{"compound": "ordered TiSi₀.₆₂₅Ge₀.₃₇₅", "space_group": "No. 6", "method": "DFT-PBE", "lattice constant a [angstrom]": 7.449, "unit cell dimension b [angstrom]": 3.531, "unit-cell edge length c [angstrom]": 9.649, "theoretical density [g/cm3]": 4.942, "nearest-neighbor distance averaged over all atoms [angstrom]": 2.592, "conventional unit-cell parameter β [°]": 101.1}
{"compound": "InTaS2Se2", "system": "sheet", "method": "DFT-r2SCAN", "remark": "doubtful", "VBM depth below vacuum [eV]": 5.94}
{"compound": "Ge₂O₆TiZr", "space_group": "No. 123", "method": "DFT-PBE", "lattice constant a [angstrom]": 4.036, "unit-cell edge length c [angstrom]": 7.976, "theoretical density [g/cm3]": 4.862, "nearest-neighbor distance averaged over all atoms [angstrom]": 2.116}
{"compound": "AlNi₂SbTi₂", "space_group": "No. 160", "system": "+0.8% (0001) biaxial strain", "method": "DFT-PBEsol", "ε⊥ (normal to the (0001) plane) [%]": -0.548}
{"compound": "BaO₆PbTi₂", "space_group": "No. 44", "method": "PBE0", "calculated minimum direct band gap [eV]": 4.789}
{"compound": "AlB₅P₆", "space_group": "No. 38", "system": "3 GPa", "method": "PBE+D2", "calculated band gap Eg [eV]": 0.00}
{"compound": "Mo", "space_group": "Im-3m", "method": "DFT-r2SCAN", "density of states within about 0.2 eV of the Fermi energy [states/eV per atom]": 0.564, "average Fermi velocity [10⁵ m/s]": 8.394}
{"compound": "B₂NP", "space_group": "No. 160", "system": "under uniaxial strain of +1.6% in the [0001] direction", "method": "PET-MAD-S 1.6 (machine-learned potential)", "softest optical mode frequency at q = 0 (negative if unstable) [cm⁻¹]": 311.6}
{"compound": "Li₂NbO₆Ta", "space_group": "No. 146", "system": "5 GPa", "method": "rev-vdW-DF2", "hole effective mass (harmonic mean over directions) [m0]": 1.730}
{"compound": "ordered Sc₀.₅Al₀.₅N", "space_group": "No. 160", "system": "+1.5% (10-10) biaxial strain", "method": "WC", "remark": "doubtful", "hole effective mass (harmonic mean over directions) [m0]": 2.181}
{"compound": "rock-salt hafnium(IV) carbide", "method": "DFT-PBE", "K0 [GPa]": 240, "experimental value": "bulk modulus 242 GPa (B1 NaCl, 298 K)"}
{"compound": "LaLiO₇V₂", "space_group": "No. 119", "method": "PBEsol+U", "calculated band gap Eg [eV]": 0.83}
{"compound": "Tb4Fe7Ge6", "space_group": "Im-3m", "method": "DFT-PBE", "average volume per atom [A^3/atom]": 16.5}
{"compound": "GaO₄TlZn", "space_group": "No. 160", "system": "under uniaxial strain of +1% in the [11-20] direction", "method": "DFT-PBE", "calculated minimum direct band gap [eV]": 0.336}
{"compound": "LaPd2P2", "space_group": "I4/mmm", "system": "+3.6% biaxial strain in the (001) plane, other dimensions held", "method": "DFT-PBEsol", "nearest-neighbor distance averaged over all atoms [angstrom]": 2.586, "minimum first-shell distance around Pd [angstrom]": 2.523, "distance from Pd to its farthest first-shell neighbor [angstrom]": 2.523}
{"compound": "ordered RuGe₀.₅Si₀.₅", "space_group": "No. 4", "method": "DFT-PBEsol", "lattice constant a [angstrom]": 4.754, "unit cell dimension b [angstrom]": 4.762, "unit-cell edge length c [angstrom]": 4.769, "theoretical density [g/cm3]": 9.318, "nearest-neighbor distance averaged over all atoms [angstrom]": 2.411, "conventional unit-cell parameter β [°]": 90.95}
{"compound": "MoSe₃TeW", "space_group": "No. 1", "system": "under uniaxial strain of -1% in the [001] direction", "method": "GLLB-SC", "hole effective mass (harmonic mean over directions) [m0]": 1.153}
{"compound": "CdPb₃Te₄", "space_group": "No. 166", "method": "WC", "hole effective mass (harmonic mean over directions) [m0]": 0.236}
{"compound": "AsCuZn", "space_group": "No. 216", "system": "-2% (001) biaxial strain", "method": "DFT-PBEsol", "average volume per atom [A^3/atom]": 16.2}
{"compound": "Al₂GaInSe₆", "space_group": "No. 164", "method": "DFT-PBEsol", "average volume per atom [A^3/atom]": 23.5}
{"compound": "cesium sodium lanthanum chloride", "space_group": "No. 123", "method": "DFT-r2SCAN", "average volume per atom [A^3/atom]": 33.6}
{"compound": "ordered Ge₀.₂₅Si₀.₇₅O₂", "space_group": "No. 81", "method": "DFT-PBEsol", "average volume per atom [A^3/atom]": 15.3}
{"compound": "CdMgSe₃Zn", "space_group": "No. 156", "system": "lattice parameters set to MgCdZnS₃ values", "method": "PBE+D3(BJ)", "calculated minimum direct band gap [eV]": 1.413}
{"compound": "SrLiMnAs2", "space_group": "I-4m2", "method": "DFT-r2SCAN", "density of states within about 0.2 eV of the Fermi energy [states/eV per atom]": 0.175, "spin polarization near the Fermi level [%]": 93.20, "largest single-site spin moment (m_max) [μ_B]": 3.899}